## Rb3LaF7 in Cm
r2SCAN results
plasma frequency: 0.93 eV
rms Fermi velocity: 1.79 ×10⁵ m/s
resistivity times mean free path: 107 ×10⁻¹⁶ Ω m²
lowest plasma frequency: 0.10 eV
highest plasma frequency: 1.60 eV
resistivity times mean free path along best axis: 36.2 ×10⁻¹⁶ Ω m²

## Sr4As3 in I-43d
r2SCAN+rVV10 results
field gradient Vzz (Sr): -2.51 ×10²¹ V/m²
field gradient's asymmetry (Sr): 0.00
quadrupole coupling size (Sr): 18.5 MHz
highest NQR line (Sr): 3.08 MHz
field gradient Vzz (As): 3.77 ×10²¹ V/m²
field gradient's asymmetry (As): 0.00

## Y8P3Te4S in R-3m
r2SCAN+rVV10 results
wavelength (dip in reflectance): 410 nm
reflectance (dip in reflectance): 25 %

## InCl2F in Immm
r2SCAN+rVV10 shifted to the HSE06 gap results
onset of direct absorption at 1 per μm: 5.19 eV
calculated onset above band gap: 0.42 eV
onset of direct absorption at 10 per μm: 5.79 eV
direct absorption at 589 nm: 0.00 per μm
efficiency of an ideal solar cell 0.5 μm thick by direct absorption: 0.0 %

## AuIn5Se8 in P-42m
r2SCAN+rVV10 results
distance to the next valence band: 0.00 eV

## TlMgGaF6 in Imma
r2SCAN shifted to the HSE06 gap+SOC results
refractive index at long wavelengths: 1.56
electronic permittivity: 2.43
refractive index at 589 nm: 1.58
birefringence at long wavelengths: 0.007
birefringence at 589 nm: 0.008
Abbe number: 44

## CaRh2Zn4 in P4_2/mnm
r2SCAN results
calculated band gap: 0.00 eV

## Rb2CaInBr5 in Cmc2_1
r2SCAN+rVV10 results
band centre from the valence band top (filled shells, Br 4p): -2.44 eV

## CaLaNi4Sn2 in P-6m2
r2SCAN results
mean Bader basin volume (Ca): 14.7 Å³
mean Bader basin volume (La): 23.2 Å³
mean Bader basin volume (Ni): 17.6 Å³
mean Bader basin volume (Sn): 25.4 Å³

## Fe2NbGa in P4/mmm
r2SCAN results
plasma frequency: 2.49 eV
rms Fermi velocity: 3.02 ×10⁵ m/s
resistivity times mean free path: 27.3 ×10⁻¹⁶ Ω m²
lowest plasma frequency: 2.17 eV
highest plasma frequency: 3.03 eV
resistivity times mean free path along best axis: 21.3 ×10⁻¹⁶ Ω m²

## C12H18N4 in P21/c
r2SCAN+rVV10 results
volume: 8.4 Å³ per atom

## Bi2Cu2HfO4Se2 in I4/mmm
r2SCAN shifted to the HSE06 gap results
refractive index at long wavelengths: 3.11
electronic permittivity: 9.68
refractive index at 589 nm: 3.71
birefringence at long wavelengths: 0.002
birefringence at 589 nm: 0.118
onset of direct absorption at 1 per μm: 1.61 eV

## Rb4Re6S13 in C2/c
r2SCAN+rVV10 results
mean electron effective mass: 1.90 electron masses

## Ca2Pd4InAs3 in P-4m2
r2SCAN results
interband ε2 (3 eV): 6.4
interband ε2 (5 eV): 6.3

## LiBiSnTe3 in P3m1
r2SCAN+rVV10 shifted to the HSE06 gap results
refractive index at 589 nm (across c): 7.27
refractive index at 589 nm (along c): 7.16

## RbK2VBr6 in R3
r2SCAN+U+rVV10 results
Curie temperature: 1.3 K
mean field temperature: 1.7 K
Curie Weiss temperature: 1.7 K
magnon bandwidth: 0.84 meV
spin wave stiffness: 3.9 meV Å²
exchange stiffness: 0.01 pJ/m

## Ba4Rh3C5 in C2/m
r2SCAN results
states at the Fermi level per eV per atom of its element (Ba 5d): 0.25
states at the Fermi level per eV per atom of its element (Rh 4d): 0.54
states at the Fermi level per eV per atom of its element (C 2p): 0.23

## Zr3SnN in Cmcm
r2SCAN results
calculated band gap with spin-orbit coupling: 0.00 eV

## FeSnCl4 in P2_1/c
r2SCAN+U+rVV10 results
sizes of spin moments (with spin-orbit coupling, Fe): 3.57 μB

## Fe4Ta2O9 in Cc
HSE06 results
sizes of the largest moments within atomic spheres (Fe): 3.44 μB

## Mg2Rh5ZnB2 in P4/mbm
r2SCAN results
shear modulus: 92.3 GPa
Young's modulus: 238 GPa
Poisson ratio: 0.29
density: 8.53 g/cm³
hydrostatic bulk modulus: 190 GPa
universal anisotropy index: 0.13

## Ce2TaReN6 in P21/c
r2SCAN results
formation energy: -1.23 eV per atom

## CaLaGa2 in Amm2
r2SCAN results
resistivity times mean free path along worst axis: 35.9 ×10⁻¹⁶ Ω m²

## SrCuGe in I4_1md
r2SCAN results
colour CIELAB (L*): 79
colour CIELAB (a*): 0.00
colour CIELAB (b*): 15
colour CIELAB (C*): 15